Calculated properties

r²SCAN run on HfRu2Al10 [Cmcm] finished: C_abs/V of a small sphere in water (400–700 nm) = 10 μm²/μm³, C_abs/V of a small sphere in water (700–1350 nm) = 4.0 μm²/μm³
r²SCAN run on CaLaSn4 [Cmcm] finished: C_abs/V of a small sphere in water (400–700 nm) = 14 μm²/μm³, C_abs/V of a small sphere in water (700–1350 nm) = 4.0 μm²/μm³
r²SCAN run on ThSe [Pm-3m] finished: C_abs/V of a small sphere in water (400–700 nm) = 25 μm²/μm³, C_abs/V of a small sphere in water (700–1350 nm) = 7.4 μm²/μm³
r²SCAN run on beta-USi2 [P6/mmm] finished: C_abs/V of a small sphere in water (400–700 nm) = 14 μm²/μm³, C_abs/V of a small sphere in water (700–1350 nm) = 4.4 μm²/μm³
r²SCAN run on YPd6Ge4 [P-6m2] finished: C_abs/V of a small sphere in water (400–700 nm) = 17 μm²/μm³, C_abs/V of a small sphere in water (700–1350 nm) = 5.9 μm²/μm³
r²SCAN run on Hf2MoCo [P4/mmm] finished: C_abs/V of a small sphere in water (400–700 nm) = 12 μm²/μm³, C_abs/V of a small sphere in water (700–1350 nm) = 5.9 μm²/μm³
r²SCAN run on Ba2Al2Sn5 [P4/mmm] finished: C_abs/V of a small sphere in water (400–700 nm) = 15 μm²/μm³, C_abs/V of a small sphere in water (700–1350 nm) = 3.2 μm²/μm³
r²SCAN run on MoGe2 [Pnma] finished: C_abs/V of a small sphere in water (400–700 nm) = 4.7 μm²/μm³, C_abs/V of a small sphere in water (700–1350 nm) = 1.7 μm²/μm³
r²SCAN run on Ca3Zn3Ga8 [Immm] finished: C_abs/V of a small sphere in water (400–700 nm) = 10 μm²/μm³, C_abs/V of a small sphere in water (700–1350 nm) = 4.2 μm²/μm³
r²SCAN run on La2RuAg [P4/mmm] finished: C_abs/V of a small sphere in water (400–700 nm) = 14 μm²/μm³, C_abs/V of a small sphere in water (700–1350 nm) = 5.6 μm²/μm³
r²SCAN run on PdAu6In [P-6m2] finished: C_abs/V of a small sphere in water (400–700 nm) = 24 μm²/μm³, C_abs/V of a small sphere in water (700–1350 nm) = 3.4 μm²/μm³
r²SCAN run on Pd5Sn7 [I4mm] finished: C_abs/V of a small sphere in water (400–700 nm) = 16 μm²/μm³, C_abs/V of a small sphere in water (700–1350 nm) = 3.7 μm²/μm³
r²SCAN run on EuCuSb [P63/mmc] finished: C_abs/V of a small sphere in water (400–700 nm) = 14 μm²/μm³, C_abs/V of a small sphere in water (700–1350 nm) = 2.2 μm²/μm³
r²SCAN run on Cu4P [I-42m] finished: C_abs/V of a small sphere in water (400–700 nm) = 12 μm²/μm³, C_abs/V of a small sphere in water (700–1350 nm) = 4.8 μm²/μm³
r²SCAN run on Ni5Al3Si2 [Cmcm] finished: C_abs/V of a small sphere in water (400–700 nm) = 19 μm²/μm³, C_abs/V of a small sphere in water (700–1350 nm) = 6.5 μm²/μm³
r²SCAN run on HfCu2Zn [P6_3/mmc] finished: C_abs/V of a small sphere in water (400–700 nm) = 15 μm²/μm³, C_abs/V of a small sphere in water (700–1350 nm) = 8.1 μm²/μm³
r²SCAN run on ZrNbAl2 [Pnma] finished: C_abs/V of a small sphere in water (400–700 nm) = 13 μm²/μm³, C_abs/V of a small sphere in water (700–1350 nm) = 4.9 μm²/μm³
r²SCAN run on Sc4CuAg3 [P4/mmm] finished: C_abs/V of a small sphere in water (400–700 nm) = 27 μm²/μm³, C_abs/V of a small sphere in water (700–1350 nm) = 10 μm²/μm³
r²SCAN run on KPt6AgB2 [P6/mmm] finished: C_abs/V of a small sphere in water (400–700 nm) = 20 μm²/μm³, C_abs/V of a small sphere in water (700–1350 nm) = 3.8 μm²/μm³
r²SCAN run on Ag2GaSn [P4/mmm] finished: C_abs/V of a small sphere in water (400–700 nm) = 12 μm²/μm³, C_abs/V of a small sphere in water (700–1350 nm) = 2.2 μm²/μm³
r²SCAN run on Nb3Mo13 [Pm-3m] finished: C_abs/V of a small sphere in water (400–700 nm) = 9.8 μm²/μm³, C_abs/V of a small sphere in water (700–1350 nm) = 3.8 μm²/μm³
r²SCAN run on Mg15In4Sn [P4/mmm] finished: C_abs/V of a small sphere in water (400–700 nm) = 7.9 μm²/μm³, C_abs/V of a small sphere in water (700–1350 nm) = 2.2 μm²/μm³
r²SCAN run on Mg2Au8Zn [Immm] finished: C_abs/V of a small sphere in water (400–700 nm) = 22 μm²/μm³, C_abs/V of a small sphere in water (700–1350 nm) = 1.9 μm²/μm³
r²SCAN run on YAu4Sb [F-43m] finished: C_abs/V of a small sphere in water (400–700 nm) = 12 μm²/μm³, C_abs/V of a small sphere in water (700–1350 nm) = 3.5 μm²/μm³